Relaxed structures from a DFT study of the etch step (*N)2(*NH)Si(CH3) + H2O(g) → (*N)2(*NH)Si(OH) + CH4(g) (H2O replacing CH3) on β-Si3N4(0001) with 6.0 NH2 and 6.0 NH per nm²

They can include metastable forms, forms that only their symmetry keeps from distorting, and reference structures, such as a clean host or a free molecule. Many lattices were held, and may come from another functional. Learned potentials proposed many of the starting structures, and made any amorphous part.

A slab (1 C, 48 H, 68 N, 1 O and 45 Si atoms), relaxed in r2SCAN+rVV10 with the first 60 atoms held:
163
Lattice="13.1581 0 0 -6.5791 11.3953 0 0 0 25" pbc="T T F"
H 10.907 0.976 6
H 6.859 1.361 6
H 1.971 1.461 6
H 4.328 4.775 6
H 0.28 5.159 6
H 8.55 5.26 6
H -2.251 8.573 6
H 6.859 8.958 6
H 1.971 9.058 6
H 4.546 1.866 6.36
H -0.657 2.727 6.36
H 9.269 3.005 6.359
H -2.033 5.664 6.36
H 5.922 6.525 6.36
H 2.689 6.803 6.359
H 4.546 9.463 6.36
H -0.657 10.323 6.36
H -3.89 10.602 6.359
N 8.772 0 7.197
Si 10.487 0.212 7.197
Si 7.731 1.379 7.197
Si 1.52 2.207 7.197
N -0.203 2.392 7.197
N 4.609 2.426 7.197
N 8.752 2.779 7.197
N 2.193 3.798 7.197
Si 3.908 4.011 7.197
Si 1.152 5.177 7.197
Si 8.099 6.006 7.197
N -1.97 6.225 7.197
N 6.376 6.191 7.197
N 2.173 6.577 7.197
N -4.386 7.597 7.197
Si -2.672 7.809 7.197
Si 7.731 8.975 7.197
Si 1.52 9.804 7.197
N -0.203 9.989 7.197
N 4.609 10.023 7.197
N -4.406 10.375 7.197
N 4.386 0 8.649
N 10.985 1.02 8.649
N 1.97 1.372 8.649
N 6.783 1.406 8.649
Si 5.059 1.591 8.649
Si -1.152 2.42 8.649
Si 9.251 3.586 8.649
N -2.193 3.799 8.649
N 4.406 4.818 8.649
N 0.203 5.205 8.649
N 8.549 5.171 8.649
Si -1.52 5.389 8.649
Si 5.427 6.218 8.649
Si 2.672 7.384 8.649
N 4.386 7.597 8.649
N -2.173 8.617 8.649
N 1.97 8.969 8.649
N 6.782 9.003 8.649
Si 5.059 9.188 8.649
Si -1.152 10.017 8.649
Si -3.908 11.183 8.649
Si 1.502 2.226 10.044
N 8.773 0.006 10.125
Si 10.491 0.197 10.101
Si 7.738 1.393 10.104
N -0.221 2.386 10.102
N 4.607 2.413 10.093
N 8.759 2.798 10.098
N 2.186 3.805 10.136
Si 3.921 4.007 10.112
Si 1.153 5.209 10.111
Si 8.082 6.01 10.102
N -1.959 6.212 10.094
N 6.359 6.189 10.093
N 2.18 6.599 10.103
N -4.388 7.601 10.126
Si -2.667 7.798 10.103
Si 7.734 8.988 10.107
Si 1.511 9.806 10.111
N -0.216 9.99 10.092
N 4.624 10.015 10.092
N -4.405 10.398 10.099
N 1.981 1.389 11.503
N 10.99 0.996 11.56
N 6.791 1.422 11.554
Si 5.074 1.586 11.552
Si -1.192 2.4 11.555
Si 9.233 3.612 11.563
N 4.409 4.802 11.563
N 0.212 5.197 11.566
N 8.538 5.191 11.557
Si -1.508 5.389 11.56
Si 5.413 6.211 11.56
Si 2.676 7.416 11.572
N 4.396 7.608 11.631
N -2.177 8.61 11.552
N 1.964 8.99 11.564
N 6.801 9.041 11.562
Si 5.079 9.192 11.56
Si -1.153 10.001 11.556
Si -3.897 11.184 11.56
N -2.189 11.393 11.643
N 10.963 3.796 11.659
Si 1.509 2.445 12.706
N 4.518 2.45 12.912
N 8.736 2.736 12.939
N 6.427 6.235 12.929
N -2.035 6.256 12.928
N 2.167 6.557 12.932
N -0.153 10.004 12.932
N 4.564 10.056 12.94
Si 10.461 0.223 13.028
Si 7.715 1.365 13.023
N -0.137 2.416 12.951
Si 8.118 6.039 13.019
Si -2.678 7.838 13.023
Si 7.716 8.995 13.039
N -4.436 10.393 12.971
Si 3.95 4.057 13.081
Si 1.115 5.253 13.062
Si 1.541 9.787 13.059
N 8.76 0.007 13.173
N 2.209 3.854 13.182
N -4.385 7.634 13.175
H 9.487 2.704 13.63
H -0.423 3.119 13.646
H -2.452 5.63 13.62
H 6.064 6.876 13.635
H 4.137 9.418 13.616
H 4.493 1.879 13.749
H -3.696 10.356 13.674
H -0.541 10.603 13.658
H 2.628 6.719 13.849
N 10.907 1.145 14.417
N 6.715 1.336 14.437
N 8.684 5.209 14.422
N -2.219 8.722 14.433
N 6.718 8.901 14.437
N 0.155 5.107 14.472
H -0.582 5.801 14.514
N 2.099 9.049 14.486
H 11.884 1.302 14.616
H 8.361 4.261 14.562
N 4.398 4.724 14.557
H 5.335 5.088 14.641
H -1.226 8.833 14.598
H 6.037 9.632 14.589
H 1.768 0.883 14.668
H 6.25 2.194 14.709
H 2.044 8.084 14.86
H 3.693 5.343 15.039
H 7.16 0.917 15.243
H 0.813 5.318 15.243
H 2.332 9.696 15.227
H 10.396 0.925 15.261
H 8.627 5.74 15.281
H -2.675 8.389 15.274
H 7.197 8.656 15.293
C 2.126 1.341 15.6
H 2.05 2.428 15.582
O 2.453 6.423 15.574
H 3.166 1.049 15.75
H 1.511 0.941 16.408
H 2.828 6.671 16.424

A slab (1 C, 48 H, 68 N, 1 O and 45 Si atoms), relaxed in r2SCAN+rVV10 with the first 60 atoms held:
163
Lattice="13.1581 0 0 -6.5791 11.3953 0 0 0 25" pbc="T T F"
H 10.907 0.976 6
H 6.859 1.361 6
H 1.971 1.461 6
H 4.328 4.775 6
H 0.28 5.159 6
H 8.55 5.26 6
H -2.251 8.573 6
H 6.859 8.958 6
H 1.971 9.058 6
H 4.546 1.866 6.36
H -0.657 2.727 6.36
H 9.269 3.005 6.359
H -2.033 5.664 6.36
H 5.922 6.525 6.36
H 2.689 6.803 6.359
H 4.546 9.463 6.36
H -0.657 10.323 6.36
H -3.89 10.602 6.359
N 8.772 0 7.197
Si 10.487 0.212 7.197
Si 7.731 1.379 7.197
Si 1.52 2.207 7.197
N -0.203 2.392 7.197
N 4.609 2.426 7.197
N 8.752 2.779 7.197
N 2.193 3.798 7.197
Si 3.908 4.011 7.197
Si 1.152 5.177 7.197
Si 8.099 6.006 7.197
N -1.97 6.225 7.197
N 6.376 6.191 7.197
N 2.173 6.577 7.197
N -4.386 7.597 7.197
Si -2.672 7.809 7.197
Si 7.731 8.975 7.197
Si 1.52 9.804 7.197
N -0.203 9.989 7.197
N 4.609 10.023 7.197
N -4.406 10.375 7.197
N 4.386 0 8.649
N 10.985 1.02 8.649
N 1.97 1.372 8.649
N 6.783 1.406 8.649
Si 5.059 1.591 8.649
Si -1.152 2.42 8.649
Si 9.251 3.586 8.649
N -2.193 3.799 8.649
N 4.406 4.818 8.649
N 0.203 5.205 8.649
N 8.549 5.171 8.649
Si -1.52 5.389 8.649
Si 5.427 6.218 8.649
Si 2.672 7.384 8.649
N 4.386 7.597 8.649
N -2.173 8.617 8.649
N 1.97 8.969 8.649
N 6.782 9.003 8.649
Si 5.059 9.188 8.649
Si -1.152 10.017 8.649
Si -3.908 11.183 8.649
Si 10.495 0.199 10.102
Si 7.74 1.387 10.099
Si 1.506 2.207 10.107
N -0.219 2.389 10.095
N 4.616 2.414 10.094
N 8.758 2.791 10.093
N 2.191 3.798 10.14
Si 3.912 4.001 10.104
Si 1.157 5.19 10.105
Si 8.084 6.007 10.101
N -1.959 6.212 10.092
N 6.358 6.187 10.093
N 2.18 6.59 10.094
N -4.386 7.598 10.132
Si -2.664 7.796 10.101
Si 7.738 8.989 10.101
Si 1.507 9.803 10.102
N -0.217 9.99 10.093
N 4.618 10.01 10.094
N -4.399 10.392 10.092
N 2.195 11.393 10.132
Si 5.077 1.584 11.547
N 4.389 0 11.644
N 10.99 1.002 11.557
N 1.952 1.377 11.566
N 6.796 1.414 11.553
Si -1.168 2.412 11.553
Si 9.244 3.604 11.551
N 10.961 3.801 11.639
N 4.406 4.798 11.56
N 0.217 5.218 11.561
N 8.529 5.175 11.553
Si -1.505 5.386 11.554
Si 5.414 6.205 11.555
Si 2.669 7.397 11.556
N 4.386 7.597 11.644
N -2.164 8.598 11.553
N 1.949 8.969 11.557
N 6.795 9.02 11.555
Si 5.076 9.184 11.555
Si -1.162 10.004 11.553
Si -3.909 11.198 11.553
N -0.169 2.446 12.935
N 4.562 2.457 12.923
N 8.754 2.725 12.933
N -2.034 6.249 12.927
N 6.429 6.235 12.926
N 2.186 6.511 12.935
N -0.158 10.018 12.936
N 4.557 10.048 12.936
N -4.385 10.306 12.919
Si 10.474 0.226 13.018
Si 7.727 1.362 13.012
Si 1.52 2.19 13.042
Si 3.905 4.032 13.036
Si 1.138 5.164 13.033
Si 8.119 6.011 13.014
Si -2.683 7.828 13.015
Si 7.728 8.962 13.015
Si 1.535 9.801 13.02
N 2.196 3.792 13.242
N -4.385 7.599 13.185
N 2.189 11.392 13.185
H 9.514 2.674 13.614
H -0.5 3.142 13.606
H -2.463 5.617 13.605
H 2.945 6.472 13.616
H 6.093 6.92 13.605
H 4.136 9.413 13.616
H -3.661 10.292 13.636
H -0.513 10.678 13.627
H 4.398 1.836 13.706
N 10.909 1.135 14.42
N 6.729 1.327 14.433
N 4.403 4.921 14.413
N 0.111 5.125 14.415
N 8.676 5.173 14.419
N -2.229 8.719 14.426
N 6.723 8.9 14.419
N 2.094 8.966 14.423
H 11.885 1.371 14.538
H 8.375 4.216 14.544
H 5.375 5.181 14.484
H -0.59 5.852 14.462
H 6.046 9.642 14.538
H 1.266 0.312 14.631
H 6.208 2.173 14.627
H 1.791 8.01 14.557
H -1.241 8.894 14.557
C 1.786 1.269 14.651
H 2.819 1.082 14.961
H 10.497 0.809 15.284
H 7.241 1.041 15.26
H 3.967 4.745 15.309
H 0.569 4.989 15.309
H 8.609 5.701 15.279
H -2.654 8.377 15.279
H 7.219 8.712 15.28
H 2.049 9.495 15.283
H 1.306 1.89 15.419
H 2.216 3.784 15.399
O 2.262 4.103 16.321
H 2.247 3.305 16.857

A slab (1 C, 48 H, 68 N, 1 O and 45 Si atoms), relaxed in r2SCAN+rVV10 with the first 60 atoms held:
163
Lattice="13.1581 0 0 -6.5791 11.3953 0 0 0 25" pbc="T T F"
H 10.907 0.976 6
H 6.859 1.361 6
H 1.971 1.461 6
H 4.328 4.775 6
H 0.28 5.159 6
H 8.55 5.26 6
H -2.251 8.573 6
H 6.859 8.958 6
H 1.971 9.058 6
H 4.546 1.866 6.36
H -0.657 2.727 6.36
H 9.269 3.005 6.359
H -2.033 5.664 6.36
H 5.922 6.525 6.36
H 2.689 6.803 6.359
H 4.546 9.463 6.36
H -0.657 10.323 6.36
H -3.89 10.602 6.359
N 8.772 0 7.197
Si 10.487 0.212 7.197
Si 7.731 1.379 7.197
Si 1.52 2.207 7.197
N -0.203 2.392 7.197
N 4.609 2.426 7.197
N 8.752 2.779 7.197
N 2.193 3.798 7.197
Si 3.908 4.011 7.197
Si 1.152 5.177 7.197
Si 8.099 6.006 7.197
N -1.97 6.225 7.197
N 6.376 6.191 7.197
N 2.173 6.577 7.197
N -4.386 7.597 7.197
Si -2.672 7.809 7.197
Si 7.731 8.975 7.197
Si 1.52 9.804 7.197
N -0.203 9.989 7.197
N 4.609 10.023 7.197
N -4.406 10.375 7.197
N 4.386 0 8.649
N 10.985 1.02 8.649
N 1.97 1.372 8.649
N 6.783 1.406 8.649
Si 5.059 1.591 8.649
Si -1.152 2.42 8.649
Si 9.251 3.586 8.649
N -2.193 3.799 8.649
N 4.406 4.818 8.649
N 0.203 5.205 8.649
N 8.549 5.171 8.649
Si -1.52 5.389 8.649
Si 5.427 6.218 8.649
Si 2.672 7.384 8.649
N 4.386 7.597 8.649
N -2.173 8.617 8.649
N 1.97 8.969 8.649
N 6.782 9.003 8.649
Si 5.059 9.188 8.649
Si -1.152 10.017 8.649
Si -3.908 11.183 8.649
N 8.772 0.001 10.132
Si 10.494 0.2 10.102
Si 7.738 1.391 10.102
Si 1.504 2.21 10.095
N -0.22 2.393 10.093
N 4.618 2.413 10.096
N 8.758 2.794 10.095
N 2.193 3.799 10.128
Si 3.914 3.999 10.103
Si 1.16 5.19 10.101
Si 8.084 6.006 10.102
N -1.962 6.212 10.094
N 6.36 6.19 10.095
N 2.182 6.591 10.094
N -4.387 7.597 10.131
Si -2.666 7.796 10.1
Si 7.738 8.987 10.102
Si 1.507 9.805 10.102
N -0.218 9.989 10.093
N 4.618 10.01 10.094
N -4.394 10.386 10.096
N 1.947 1.374 11.542
N 10.991 1.002 11.556
N 6.795 1.421 11.557
Si 5.076 1.586 11.557
Si -1.165 2.409 11.556
Si 9.246 3.605 11.556
N -2.194 3.799 11.644
N 4.413 4.796 11.56
N 0.216 5.218 11.554
N 8.532 5.178 11.557
Si -1.502 5.384 11.554
Si 5.416 6.204 11.558
Si 2.669 7.399 11.556
N 4.388 7.596 11.647
N -2.17 8.601 11.554
N 1.954 8.972 11.555
N 6.799 9.03 11.561
Si 5.075 9.185 11.557
Si -1.16 10.004 11.554
Si -3.909 11.202 11.552
N -2.191 11.394 11.648
N -0.16 2.421 12.937
N 4.552 2.446 12.939
N 8.754 2.728 12.938
N -2.013 6.249 12.935
N 6.423 6.223 12.939
N 2.174 6.52 12.935
N -0.154 10.019 12.935
N 4.56 10.049 12.938
Si 10.478 0.228 13.021
Si 7.726 1.365 13.02
Si 1.531 2.215 13.002
Si 3.892 4.022 13.023
Si 1.143 5.159 13.02
Si 8.118 6.015 13.019
Si -2.676 7.818 13.015
Si 7.725 8.968 13.025
Si 1.54 9.806 13.018
N -4.391 10.342 12.967
N 8.773 0.001 13.183
N 2.189 3.793 13.175
N -4.382 7.608 13.178
H 4.173 1.815 13.643
H 9.514 2.679 13.619
H -0.495 3.104 13.618
H -2.426 5.617 13.623
H 2.928 6.475 13.623
H 6.082 6.899 13.623
H 4.14 9.415 13.62
H -3.582 10.196 13.58
H -0.489 10.706 13.612
H 1.907 0.4 14.136
O 2.014 1.358 14.316
N 10.919 1.132 14.424
N 6.722 1.296 14.424
N 4.331 4.918 14.431
N 0.147 5.081 14.426
N 8.685 5.185 14.423
N -2.237 8.733 14.41
N 6.721 8.9 14.427
N 2.101 8.97 14.421
H -1.259 8.949 14.547
H 6.05 9.648 14.546
H 11.899 1.34 14.561
H 6.064 2.05 14.57
H 8.377 4.231 14.557
H 5.311 5.127 14.567
H -0.509 5.83 14.597
H 1.789 8.017 14.553
H 10.485 0.819 15.282
H 7.207 1.061 15.281
H 3.899 4.586 15.283
H 0.621 4.788 15.27
H 8.63 5.718 15.282
H -2.685 8.456 15.274
H 7.224 8.722 15.287
H 2.049 9.501 15.28
H -2.057 11.383 15.742
H 3.61 1.246 16.602
C 3.97 0.219 16.652
H -3.471 10.949 16.728
H 4.614 0.085 17.522

A slab (1 C, 48 H, 68 N, 1 O and 45 Si atoms), relaxed in r2SCAN+rVV10 with the first 60 atoms held:
163
Lattice="13.1581 0 0 -6.5791 11.3953 0 0 0 25" pbc="T T F"
H 10.907 0.976 6
H 6.859 1.361 6
H 1.971 1.461 6
H 4.328 4.775 6
H 0.28 5.159 6
H 8.55 5.26 6
H -2.251 8.573 6
H 6.859 8.958 6
H 1.971 9.058 6
H 4.546 1.866 6.36
H -0.657 2.727 6.36
H 9.269 3.005 6.359
H -2.033 5.664 6.36
H 5.922 6.525 6.36
H 2.689 6.803 6.359
H 4.546 9.463 6.36
H -0.657 10.323 6.36
H -3.89 10.602 6.359
N 8.772 0 7.197
Si 10.487 0.212 7.197
Si 7.731 1.379 7.197
Si 1.52 2.207 7.197
N -0.203 2.392 7.197
N 4.609 2.426 7.197
N 8.752 2.779 7.197
N 2.193 3.798 7.197
Si 3.908 4.011 7.197
Si 1.152 5.177 7.197
Si 8.099 6.006 7.197
N -1.97 6.225 7.197
N 6.376 6.191 7.197
N 2.173 6.577 7.197
N -4.386 7.597 7.197
Si -2.672 7.809 7.197
Si 7.731 8.975 7.197
Si 1.52 9.804 7.197
N -0.203 9.989 7.197
N 4.609 10.023 7.197
N -4.406 10.375 7.197
N 4.386 0 8.649
N 10.985 1.02 8.649
N 1.97 1.372 8.649
N 6.783 1.406 8.649
Si 5.059 1.591 8.649
Si -1.152 2.42 8.649
Si 9.251 3.586 8.649
N -2.193 3.799 8.649
N 4.406 4.818 8.649
N 0.203 5.205 8.649
N 8.549 5.171 8.649
Si -1.52 5.389 8.649
Si 5.427 6.218 8.649
Si 2.672 7.384 8.649
N 4.386 7.597 8.649
N -2.173 8.617 8.649
N 1.97 8.969 8.649
N 6.782 9.003 8.649
Si 5.059 9.188 8.649
Si -1.152 10.017 8.649
Si -3.908 11.183 8.649
Si 10.491 0.198 10.098
Si 7.74 1.387 10.099
Si 1.512 2.209 10.103
N -0.216 2.39 10.096
N 4.616 2.414 10.094
N 8.759 2.792 10.094
N 2.193 3.8 10.122
Si 3.913 4.002 10.106
Si 1.16 5.188 10.099
Si 8.081 6.007 10.101
N -1.963 6.209 10.095
N 6.357 6.188 10.097
N 2.178 6.593 10.096
N -4.386 7.596 10.131
Si -2.665 7.796 10.101
Si 7.739 8.987 10.101
Si 1.507 9.804 10.102
N -0.218 9.986 10.094
N 4.62 10.011 10.094
N -4.397 10.388 10.093
N 2.194 11.394 10.125
Si 5.078 1.583 11.548
Si -1.165 2.406 11.548
N 10.979 1.007 11.551
N 1.963 1.378 11.555
N 6.798 1.408 11.551
Si 9.243 3.604 11.552
N 4.4 4.801 11.562
N 0.214 5.213 11.552
N 8.532 5.177 11.555
Si -1.504 5.384 11.555
Si 5.408 6.2 11.56
Si 2.666 7.405 11.556
N -2.162 8.594 11.556
N 1.957 8.98 11.557
N 6.797 9.015 11.554
Si 5.078 9.183 11.554
Si -1.16 10 11.556
Si -3.909 11.198 11.554
N -2.188 11.391 11.647
N 10.964 3.796 11.652
N 4.385 7.598 11.652
N -0.155 2.395 12.927
N 4.582 2.466 12.917
N 8.746 2.73 12.935
N -2.024 6.243 12.943
N 6.421 6.223 12.939
N 2.148 6.538 12.935
N -0.154 10.004 12.94
N 4.569 10.055 12.934
N -4.401 10.321 12.928
Si 10.471 0.226 13.009
Si 7.721 1.365 13.015
Si 1.547 2.19 13.037
Si 3.9 4.025 13.048
Si 1.159 5.151 13.006
Si 8.113 6.012 13.015
Si -2.681 7.826 13.02
Si 7.727 8.964 13.016
Si 1.54 9.801 13.028
N 8.768 0.005 13.176
N 2.192 3.792 13.152
N -4.385 7.599 13.181
H 9.493 2.707 13.628
H -2.501 5.615 13.595
H 6.093 6.918 13.613
H 4.141 9.421 13.612
H -0.521 10.645 13.641
H 4.495 1.876 13.734
H -0.635 2.826 13.706
H 2.828 6.61 13.687
H -3.684 10.317 13.65
N 10.926 1.108 14.438
N 6.734 1.327 14.441
N 8.684 5.177 14.422
H -0.557 5.86 14.416
N -2.231 8.716 14.432
N 6.722 8.885 14.421
N 2.126 9.025 14.445
N 4.391 4.754 14.508
N 0.26 5.258 14.499
H 6.043 9.623 14.546
H 8.343 4.234 14.556
H 5.301 5.186 14.556
H -1.244 8.874 14.584
H 11.913 1.11 14.661
C 1.891 1.327 14.661
H 6.237 2.174 14.686
H 1.869 8.095 14.745
H 1.244 0.457 14.793
H 2.919 0.99 14.814
H -0.021 4.383 14.925
H 3.723 5.172 15.146
H 2.249 9.63 15.245
H 10.392 0.828 15.252
H 7.215 0.96 15.253
H 8.591 5.717 15.273
H -2.682 8.394 15.279
H 7.22 8.692 15.28
H 1.679 2.062 15.448
H 1.443 5.934 15.613
O 2.219 6.346 16.089
H 2.065 6.192 17.025

A slab (1 C, 48 H, 68 N, 1 O and 45 Si atoms), relaxed in r2SCAN+rVV10 with the first 60 atoms held:
163
Lattice="13.1581 0 0 -6.5791 11.3953 0 0 0 25" pbc="T T F"
H 10.907 0.976 6
H 6.859 1.361 6
H 1.971 1.461 6
H 4.328 4.775 6
H 0.28 5.159 6
H 8.55 5.26 6
H -2.251 8.573 6
H 6.859 8.958 6
H 1.971 9.058 6
H 4.546 1.866 6.36
H -0.657 2.727 6.36
H 9.269 3.005 6.359
H -2.033 5.664 6.36
H 5.922 6.525 6.36
H 2.689 6.803 6.359
H 4.546 9.463 6.36
H -0.657 10.323 6.36
H -3.89 10.602 6.359
N 8.772 0 7.197
Si 10.487 0.212 7.197
Si 7.731 1.379 7.197
Si 1.52 2.207 7.197
N -0.203 2.392 7.197
N 4.609 2.426 7.197
N 8.752 2.779 7.197
N 2.193 3.798 7.197
Si 3.908 4.011 7.197
Si 1.152 5.177 7.197
Si 8.099 6.006 7.197
N -1.97 6.225 7.197
N 6.376 6.191 7.197
N 2.173 6.577 7.197
N -4.386 7.597 7.197
Si -2.672 7.809 7.197
Si 7.731 8.975 7.197
Si 1.52 9.804 7.197
N -0.203 9.989 7.197
N 4.609 10.023 7.197
N -4.406 10.375 7.197
N 4.386 0 8.649
N 10.985 1.02 8.649
N 1.97 1.372 8.649
N 6.783 1.406 8.649
Si 5.059 1.591 8.649
Si -1.152 2.42 8.649
Si 9.251 3.586 8.649
N -2.193 3.799 8.649
N 4.406 4.818 8.649
N 0.203 5.205 8.649
N 8.549 5.171 8.649
Si -1.52 5.389 8.649
Si 5.427 6.218 8.649
Si 2.672 7.384 8.649
N 4.386 7.597 8.649
N -2.173 8.617 8.649
N 1.97 8.969 8.649
N 6.782 9.003 8.649
Si 5.059 9.188 8.649
Si -1.152 10.017 8.649
Si -3.908 11.183 8.649
N 8.774 0.001 10.129
Si 10.496 0.201 10.102
Si 7.74 1.389 10.1
Si 1.506 2.207 10.105
N -0.22 2.388 10.096
N 4.62 2.415 10.097
N 8.758 2.792 10.094
N 2.192 3.796 10.116
Si 3.909 4 10.096
Si 1.156 5.183 10.101
Si 8.085 6.006 10.101
N -1.963 6.212 10.093
N 6.36 6.19 10.094
N 2.18 6.588 10.097
N -4.386 7.596 10.131
Si -2.665 7.797 10.101
Si 7.74 8.987 10.1
Si 1.507 9.807 10.1
N -0.218 9.99 10.095
N 4.619 10.011 10.095
N -4.396 10.389 10.093
N 4.4 4.807 11.546
N 0.212 5.205 11.549
Si 2.668 7.402 11.55
N 10.991 1.001 11.558
N 1.956 1.377 11.558
N 6.799 1.41 11.556
Si 5.081 1.589 11.555
Si -1.162 2.411 11.561
Si 9.246 3.602 11.555
N 10.962 3.799 11.647
N 8.53 5.174 11.555
Si -1.504 5.386 11.555
Si 5.415 6.204 11.554
N -2.168 8.6 11.554
N 1.962 8.981 11.554
N 6.796 9.013 11.553
Si 5.079 9.184 11.553
Si -1.167 10.005 11.554
Si -3.914 11.199 11.556
N 4.388 0.005 11.656
N 4.387 7.598 11.651
N -0.167 2.425 12.947
N 4.594 2.478 12.938
N 8.751 2.724 12.937
N 6.423 6.219 12.934
N -2.011 6.255 12.936
N 2.143 6.531 12.921
N -0.16 10.008 12.937
N 4.564 10.049 12.937
N -4.405 10.317 12.926
Si 10.481 0.228 13.021
Si 7.728 1.359 13.017
Si 1.53 2.194 13.039
Si 3.878 4.028 13.007
Si 1.131 5.153 13.022
Si 8.118 6.007 13.017
Si -2.682 7.826 13.019
Si 7.726 8.961 13.015
Si 1.533 9.807 13.013
N 2.188 3.799 13.128
N -4.386 7.596 13.182
N 2.197 11.389 13.185
H 9.513 2.674 13.616
H -0.492 3.121 13.621
H -2.417 5.622 13.626
H 6.093 6.897 13.622
H 4.195 9.408 13.636
H -0.507 10.675 13.627
H 4.352 1.853 13.698
H -3.693 10.318 13.653
H 2.59 6.863 13.765
N 10.909 1.13 14.427
N 6.736 1.292 14.438
N 0.174 5.084 14.445
N 8.678 5.174 14.424
N -2.244 8.723 14.431
N 6.721 8.891 14.426
N 4.415 4.749 14.501
H 5.43 4.817 14.522
N 2.046 8.966 14.45
H 11.881 1.375 14.559
H 6.162 2.099 14.644
H 8.39 4.214 14.554
H 4.084 5.698 14.647
H -0.508 5.811 14.604
H -1.262 8.919 14.572
H 6.093 9.673 14.562
C 1.898 1.331 14.654
H 1.481 8.172 14.728
H 1.239 0.471 14.788
H 2.921 0.975 14.806
H 2.152 9.588 15.242
H 10.476 0.828 15.289
H 7.24 0.997 15.264
H 0.691 4.837 15.285
H 8.619 5.704 15.283
H -2.68 8.394 15.282
H 7.244 8.704 15.273
H 1.696 2.073 15.437
H 3.165 4.292 15.871
O 2.39 4.323 16.476
H 2.758 4.267 17.361

A slab (1 C, 48 H, 68 N, 1 O and 45 Si atoms), relaxed in r2SCAN+rVV10 with the first 60 atoms held:
163
Lattice="13.1581 0 0 -6.5791 11.3953 0 0 0 25" pbc="T T F"
H 10.907 0.976 6
H 6.859 1.361 6
H 1.971 1.461 6
H 4.328 4.775 6
H 0.28 5.159 6
H 8.55 5.26 6
H -2.251 8.573 6
H 6.859 8.958 6
H 1.971 9.058 6
H 4.546 1.866 6.36
H -0.657 2.727 6.36
H 9.269 3.005 6.359
H -2.033 5.664 6.36
H 5.922 6.525 6.36
H 2.689 6.803 6.359
H 4.546 9.463 6.36
H -0.657 10.323 6.36
H -3.89 10.602 6.359
N 8.772 0 7.197
Si 10.487 0.212 7.197
Si 7.731 1.379 7.197
Si 1.52 2.207 7.197
N -0.203 2.392 7.197
N 4.609 2.426 7.197
N 8.752 2.779 7.197
N 2.193 3.798 7.197
Si 3.908 4.011 7.197
Si 1.152 5.177 7.197
Si 8.099 6.006 7.197
N -1.97 6.225 7.197
N 6.376 6.191 7.197
N 2.173 6.577 7.197
N -4.386 7.597 7.197
Si -2.672 7.809 7.197
Si 7.731 8.975 7.197
Si 1.52 9.804 7.197
N -0.203 9.989 7.197
N 4.609 10.023 7.197
N -4.406 10.375 7.197
N 4.386 0 8.649
N 10.985 1.02 8.649
N 1.97 1.372 8.649
N 6.783 1.406 8.649
Si 5.059 1.591 8.649
Si -1.152 2.42 8.649
Si 9.251 3.586 8.649
N -2.193 3.799 8.649
N 4.406 4.818 8.649
N 0.203 5.205 8.649
N 8.549 5.171 8.649
Si -1.52 5.389 8.649
Si 5.427 6.218 8.649
Si 2.672 7.384 8.649
N 4.386 7.597 8.649
N -2.173 8.617 8.649
N 1.97 8.969 8.649
N 6.782 9.003 8.649
Si 5.059 9.188 8.649
Si -1.152 10.017 8.649
Si -3.908 11.183 8.649
Si 10.494 0.2 10.104
Si 7.741 1.386 10.098
Si 1.507 2.208 10.105
N -0.219 2.391 10.098
N 4.615 2.414 10.095
N 8.758 2.791 10.092
N 2.191 3.8 10.129
Si 3.911 4.001 10.1
Si 1.157 5.189 10.102
Si 8.085 6.007 10.101
N -1.962 6.21 10.095
N 6.361 6.189 10.094
N 2.18 6.59 10.093
N -4.385 7.597 10.13
Si -2.664 7.796 10.101
Si 7.739 8.987 10.101
Si 1.506 9.803 10.1
N -0.219 9.987 10.094
N 4.62 10.011 10.094
N -4.398 10.389 10.093
N 2.194 11.392 10.126
N 6.795 1.407 11.548
Si 5.078 1.582 11.547
N 10.984 1.002 11.558
N 1.961 1.379 11.558
Si -1.165 2.404 11.56
Si 9.241 3.601 11.553
N 10.961 3.795 11.65
N 4.409 4.804 11.553
N 0.211 5.219 11.56
N 8.53 5.175 11.555
Si -1.511 5.382 11.556
Si 5.418 6.207 11.555
Si 2.675 7.401 11.55
N 4.391 7.6 11.644
N -2.164 8.594 11.556
N 1.952 8.969 11.553
N 6.797 9.012 11.553
Si 5.079 9.188 11.556
Si -1.163 10.002 11.556
Si -3.913 11.197 11.555
N -2.192 11.393 11.651
N -0.156 2.411 12.937
N 4.585 2.467 12.925
N 8.74 2.728 12.934
N -2.025 6.242 12.943
N 6.418 6.212 12.942
N 2.196 6.515 12.929
N -0.157 10.009 12.938
N 4.57 10.055 12.936
N -4.405 10.318 12.928
Si 10.479 0.229 13.03
Si 7.724 1.357 13.007
Si 1.538 2.189 13.04
Si 3.897 4.028 13.015
Si 1.161 5.157 13.005
Si 8.113 6.006 13.02
Si -2.686 7.823 13.018
Si 7.723 8.962 13.018
Si 1.54 9.802 13.015
N 2.198 3.793 13.164
N 8.769 7.595 13.181
N 2.188 11.39 13.171
H 9.508 2.663 13.605
H -2.493 5.611 13.599
H 2.962 6.465 13.602
H 6.085 6.902 13.619
H 4.17 9.422 13.629
H -3.684 10.304 13.646
H -0.507 10.675 13.626
H 4.409 1.85 13.707
H -0.564 2.935 13.704
N 10.847 1.12 14.443
N 6.729 1.306 14.432
N 4.332 4.909 14.435
N 8.694 5.173 14.416
H -0.546 5.919 14.375
N -2.236 8.718 14.427
N 6.72 8.886 14.424
N 2.104 8.969 14.417
N 0.196 5.225 14.469
H 1.804 8.013 14.547
H 6.211 2.148 14.645
H 8.416 4.212 14.555
H 5.308 5.135 14.576
H -1.251 8.909 14.558
H 6.07 9.649 14.564
H 2.943 0.886 14.727
C 1.942 1.319 14.651
H 11.746 1.469 14.736
H 1.228 0.518 14.853
H 10.238 0.989 15.237
H 0.799 5.513 15.237
H 7.235 0.994 15.252
H 3.889 4.589 15.286
H 8.691 5.698 15.279
H -2.663 8.387 15.283
H 7.227 8.682 15.275
H 2.075 9.497 15.279
H 1.857 2.081 15.436
H -0.442 3.866 15.533
O -0.747 3.123 16.11
H 0.052 2.811 16.546
